Computed values

## SnGeSiN4 in Pm
HSE06@PBE results
computed largest energy gap near the Fermi level: 2.832 eV
computed energy gap between occupied and unoccupied states: 2.832 eV

## LaNiBN in P4/nmm, S substituting for N, 12.5% S
DFT (PBEsol) results
unit-cell parameter a: 3.756 Å
c lattice constant: 7.377 Å
mean separation between the doped site and its nearest neighbour (NN): 1.901 Å
ΔV_atom/V_atom: 2.902 %

## rhombohedral Tl₂O (thallium oxide) in R3̄m, ultrathin sheet, 1L nanosheet
rev-vdW-DF2 results
ionization potential: 4.99 eV

## GaSb (gallium antimonide)
PET-OMAD-S (machine-learned potential) results
bulk modulus: 48 GPa
expt.: bulk modulus 56 GPa (polycrystal, 298 K)

## orthorhombic FK₂O₃P in Pnma
LAK results
remark: doubtful
hole eff. mass (directional harmonic avg.): 3.339 m0

## fluorite-type CoSi2 in Fm-3m, (111) surface, 12.4 Å film
DFT (LDA) results
computed band-gap energy: 0.00 eV

## trigonal LaYO₃ (lanthanum yttrium oxide) in P3m1, zirconium atom occupying an yttrium lattice site, Zr doping level: 25%
DFT (PBEsol) results
c lattice constant: 6.011 Å
average of the 4 shortest interatomic distances from the doping site: 2.058 Å
ΔV_atom/V_atom: -0.430 %

## alpha-CsF₂H
PBEsol0 results
computed largest energy gap near the Fermi level: 9.330 eV
computed energy gap between occupied and unoccupied states: 9.330 eV

## hexagonal TaMoC₂ (tantalum molybdenum carbide) in P6̄m2
DFT (PBEsol) results
unit-cell parameter a: 2.954 Å
c lattice constant: 5.679 Å
D_calc: 11.65 g/cm3
average nearest-neighbour interatomic distance: 2.201 Å
minimum nearest-neighbour distance: 2.182 Å

## Zr2Ti3N5 in R-3m, P substituting for N (site 3 of 3), 20% P
DFT (PBEsol) results
average DOS within approximately ±0.4 eV of the Fermi level: 0.443 states/eV per atom

## rhombohedral CHfNNb in R3m, neutral boron interstitial, 28-atom cell, chemical potentials of the pure elements
DFT (r2SCAN) results
defect formation energy: 3.78 eV

## Au in Fm-3m, (111) surface, 7.1 Å film
DFT (PBE) results
remark: doubtful: it includes the strain energy of another functional's geometry
surface energy σ: 1.01 J m-2
expt.: Au (fcc, Fm-3m): mean surface energy 1.4 J/m² (solid surface tension)

## monoclinic BiSb₃Se₃Te₃ in Pm, neutral selenium-on-tellurium antisite (next to 2 Bi and 1 Sb), 40-atom cell, chemical potentials of the pure elements
PBE+D3(BJ) results
defect formation energy: -0.23 eV

## 211 MAX phase AlCV₂, silicon atom occupying an aluminum lattice site, 1-in-8 replacement
PET-MAD-S 1.6 (machine-learned potential) results
substitution energy E_sub: -0.02 eV

## rhombohedral CrNaSSe (112̄0) in R3m, d_slab = 3.7 Å
DFT (PBE) results
maximum spin magnetic moment on a single atom: 2.650 Bohr magnetons

## roquesite (CuInS₂), (110) surface plane, d_slab = 5.8 Å
PET-OMat-S (machine-learned potential) results
surface energy σ: 0.40 J m-2